First-principles data

When H2 adsorbed on amorphous MoO3 with 4.1 OH per nm² (a model of molybdenum's native oxide), carrying the product of O-H* + Ru(acac)3 → O-Ru(acac)2* + Hacac (1.46 nm² cell) is calculated with HSE06-D3(BJ)//r2SCAN+rVV10 (remark: not checked against measurements; one patch of a glass that a learned potential made; the precursor's own reaction is doubtful), the ΔE$_{ads}$ for the molecularly adsorbed state (negative = stable) is -0.10 eV.
We ran transition-state theory on rev-vdW-DF2//r2SCAN+rVV10 on the reaction Hf(NMe2)4 → C8H23HfN4* + H* (by C-H scission; Hf(NMe2)4 = tetrakis(dimethylamido)hafnium) at a full inhibitor layer of octylphosphonic acid (bound by OctPO3H2 → PC8H18O3* + ½ H2; 5.7 per nm²) on bare Ru(0001) surface (1.57 nm² surface unit cell, gas-phase pressure of 10 Pa) (remark: not checked against measurements; a structure isn't fully relaxed; a surface atom is drawn up, over an unknown barrier; from a constrained structure, not a true saddle; the final products' energy is unknown; with estimated vibrations) and found that its log10 of the net turnover frequency in s⁻¹ at 150 °C, neglecting competing reactions is -118.1, its log10 of the net turnover frequency in s⁻¹ at 250 °C, neglecting competing reactions is -96.8 and its log10 of the net turnover frequency in s⁻¹ at 350 °C, neglecting competing reactions is -82.3.
When the reaction WF6 → WF5* + F* on bare W(110) (1.13 nm² cell) is calculated with r2SCAN+rVV10 (remark: this method missed its lab check on barriers; a lower, reacted state exists), the reaction barrier from the adsorbed state is 0.09 eV.
We ran transition-state theory on rev-vdW-DF2//r2SCAN+rVV10 on the reaction [C6H5S]* + HfCl4 → Cl* + [C6H5S]HfCl3 at a full inhibitor layer of benzenethiol (bound by PhSH → C6H5S* + ½ H2; 5.4 per nm²) on bare Cu(111) surface (1.48 nm² surface unit cell, gas-phase pressure of 10 Pa) (remark: not checked against measurements; from a constrained structure, not a true saddle; the top may be a constrained point on the way into the layer; with estimated vibrations) and found that its log10 of the net turnover frequency in s⁻¹ at 150 °C, neglecting competing reactions is -11.9, its log10 of the net turnover frequency in s⁻¹ at 250 °C, neglecting competing reactions is -9.6 and its log10 of the net turnover frequency in s⁻¹ at 350 °C, neglecting competing reactions is -8.0.
When the reaction HfCl4 → HfCl4 (which only trades Cl with the surface, and is left with no bond to it) on β-Si3N4(0001) with 6.0 Cl and 6.0 NH per nm² (1.50 nm² cell) is calculated with optB88-vdW//r2SCAN+rVV10 (remark: r2SCAN+rVV10 missed its lab check on barriers), the reaction barrier from the adsorbed state is 1.58 eV and the apparent barrier (transition state vs. separated reactants) is 1.14 eV.
We ran r2SCAN+rVV10 on (1-ethyl-1,4-cyclohexadiene)(ethylbenzene)ruthenium adsorbed on bare amorphous HfO2 (1.19 nm² cell) (remark: one patch of a glass that a learned potential made) and found that its minimum C(molecule)–Hf(surface) distance is 2.60 Å and its Bader net charge of the adsorbate is 0.12 e.
When the reaction Ru(PhEt)(Et-chd) → Ru(PhEt)* + Et-chd (with further changes of bonds; Ru(PhEt)(Et-chd) = (1-ethyl-1,4-cyclohexadiene)(ethylbenzene)ruthenium) on α-cristobalite SiO2(101) with 4.9 Si-H per nm² (1.63 nm² cell, gas at 10 Pa) is calculated with transition-state theory on rev-vdW-DF2//r2SCAN+rVV10 (remark: this method missed its lab check on sticking probabilities; a lower path may exist; an upper limit; from a constrained structure, not a true saddle; other bonds change too; with estimated vibrations), the log10 of the net turnover frequency in s⁻¹ at 150 °C, neglecting competing reactions is -13.0, the log10 of the net turnover frequency in s⁻¹ at 250 °C, neglecting competing reactions is -10.6, the log10 of the net turnover frequency in s⁻¹ at 350 °C, neglecting competing reactions is -9.0 and the log10 of the net turnover frequency in s⁻¹ at 450 °C, neglecting competing reactions is -7.8.
We ran r2SCAN+rVV10 on the reaction Si-H* + Ru(tmm)(CO)3 → Si-Ru(CO)3(tmm·H)* (Ru(tmm)(CO)3 = tricarbonyl(trimethylenemethane)ruthenium) at a full inhibitor layer of (dimethylamino)trimethylsilane (bound by SiMe3(NMe2) + H* → SiC3H9* + C2H7N; 3.4 per nm²), less one molecule per cell, on (2×1)-reconstructed Si(100) with each dimer capped by one OH and one H (OH groups all on the same side of the row) (1.18 nm² surface unit cell) and found that its transition-state H–C distance (reacting atoms) is 1.24 Å, its transition-state Ru–Si distance (reacting atoms) is 4.56 Å, its transition-state Si–H distance (reacting atoms) is 2.10 Å and its transition-state Ru–C distance (reacting atoms) is 2.75 Å.
When the reaction RuEt(CO)2* + H2 → RuH(CO)2* + C2H6 on hydroxylated monoclinic ZrO2(-111), with 4.5 bridging OH per nm², carrying the product of O-H* + RuCpEt(CO)2 → O-RuEt(CO)2* + CpH (1.33 nm² surface unit cell) is calculated with HSE06-D3(BJ)//r2SCAN+rVV10 (remark: not checked against measurements; the reference surface relaxed to a lower form), the ΔE$_{rxn}$ (separated reactants → adsorbed products) is -0.91 eV, the E(separated products) − E(separated reactants) is -0.50 eV, the ΔE$_{r}$ for non-interacting reactants going to non-interacting products, with the surface annealed is -0.87 eV and the by-product desorption energy is 0.41 eV.
We ran r2SCAN+rVV10 on the reaction O-H* + HfCl4 → O-HfCl3* + HCl at a full inhibitor layer of trimethoxy(propyl)silane (bound by Si(nPr)(OMe)3 + H* → SiC5H13O2* + CH4O; 2.0 per nm²), less one molecule per cell, on amorphous WO$_{3}$ with 4.1 OH/nm² (model of the native oxide on W) (1.46 nm² surface unit cell) (remark: an unconfirmed saddle; one patch of a glass that a learned potential made) and found that its Bader partial charge on the reacting H atom in the transition-state structure is 0.52 e, its Bader partial charge on the reacting Hf atom in the transition-state structure is 2.54 e and its Bader partial charge on the reacting Cl atom in the transition-state structure is -0.57 e.
We ran transition-state theory on r2SCAN+rVV10 on the reaction LaCp3 → La(C5H5)2* + C5H5* (LaCp3 = tris(cyclopentadienyl)lanthanum) on bare TiN(100) (1.16 nm² cell, gas at 10 Pa) (remark: this method missed its lab check on sticking probabilities; crowded by its periodic images; the path was followed in a higher electronic state; the product can fall back, so it assumes a further step that takes 1 s; with estimated vibrations) and found that its log10 of the net turnover frequency in s⁻¹ at 150 °C, neglecting competing reactions is -1.5, its log10 of the net turnover frequency in s⁻¹ at 250 °C, neglecting competing reactions is -3.7, its log10 of the net turnover frequency in s⁻¹ at 350 °C, neglecting competing reactions is -5.3 and its log10 of the net turnover frequency in s⁻¹ at 450 °C, neglecting competing reactions is -6.5.
When MoO2Cl2 adsorbed on a full inhibitor layer of butylsilane (bound by SiH3(nBu) + H* → SiC4H11* + H2; 2.7 per nm²) on amorphous Al2O3 with 7.2 OH per nm² (1.11 nm² cell) is calculated with r2SCAN+rVV10 (remark: one patch of a glass that a learned potential made; the slab has a lower form), the minimum Cl(molecule)–H(surface) distance is 2.10 Å, the minimum Mo(molecule)–O(surface) distance is 2.07 Å, the Δz of the precursor's Mo from the undisturbed layer's top heavy atom, positive above it is -4.8 Å and the Bader net charge of the adsorbate is -0.19 e.
When the reaction MoO2Cl2 → MoOCl2* + O* at a full inhibitor layer of CF3C2H4SH (bound by CF3C2H4SH → C3H4SF3* + ½ H2; 5.9 per nm²), less one molecule per cell, on bare Mo(110) surface (1.54 nm² surface unit cell) is calculated with rev-vdW-DF2//r2SCAN+rVV10 (remark: not checked against measurements; the inhibitors move aside, over an unknown barrier; the reference layer relaxed to a lower form; the top may be a constrained point on the way into the layer), the apparent barrier (transition state vs. separated reactants) is 0.70 eV and the change in transition-state energy due to the inhibitor (inhibited − uninhibited, most favorable site on each) is 5.34 eV.
When the reaction C3H9OSi* + H2O → C3H10OSi + OH* at a full inhibitor layer of (dimethylamino)trimethylsilane (bound by SiMe3(NMe2) + H* → SiC3H9* + C2H7N; 2.5 per nm²) on model Ru native oxide: disordered RuO$_{2}$ overlayer on Ru(0001), 3.8 OH per nm² (1.57 nm² surface unit cell) is calculated with rev-vdW-DF2//r2SCAN+rVV10 (remark: r2SCAN+rVV10 missed its lab check on layers' densities and losses; a higher saddle may lie on the way; its electronic state is in doubt; one patch of a glass that a learned potential made), the reaction barrier from the adsorbed state is 1.14 eV and the apparent barrier (transition state vs. separated reactants) is 0.38 eV.
We ran transition-state theory on rev-vdW-DF2//r2SCAN+rVV10 (no better than guessing on published processes) on the initial uptake of bis(hexafluoroacetylacetonato)copper with no inhibitor on bare Cu(111) versus methylated amorphous SiO$_{2}$ (a model of SiOCH), with 2.8 Si-CH$_{3}$ and 1.4 OH per nm² (precursor gas at 10 Pa) (remark: this method missed its lab check on sticking probabilities; first steps on ideal surfaces, not a film's selectivity; one patch of a glass that a learned potential made; the limits are for a further step that takes 1 s or no time; the slab may have a lower form; this approach missed its lab check on selectivity; uptake on Cu(111) may be too high) and found that its log10 uptake-rate ratio, Cu(111) over SiOCH, at 250 °C (lower bound) is 6.6, its log10 uptake-rate ratio, Cu(111) over SiOCH, at 350 °C (lower bound) is 3.7, its upper limit of the common logarithm of the uptake rate on Cu(111) divided by that on SiOCH, 250 °C is 8.8 and its upper limit of the common logarithm of the uptake rate on Cu(111) divided by that on SiOCH, 350 °C is 8.4.
We ran transition-state theory on rev-vdW-DF2//r2SCAN+rVV10 on the reaction MoCl5 → MoCl5* (between the inhibitors) at a full inhibitor layer of ethanol (bound by EtOH → C2H5O* + ½ H2; 5.4 per nm²) on bare Co(0001) (1.47 nm² cell, gas at 10 Pa) (remark: not checked against measurements; from a constrained structure, not a true saddle; the adsorbed precursor is ionized, so this holds only at about one per cell; the inhibitors move aside, over an unknown barrier; the top may be a constrained point on the way into the layer; with estimated vibrations) and found that its Arrhenius activation energy for reaction from the adsorbed state (400 °C) is 0.59 eV, its log10 of the forward rate constant from the adsorbed state (s⁻¹) at 400 °C is 7.7 and its log10 of the one-way (forward) rate per site in s⁻¹ at 400 °C, with no reverse reaction is 4.0.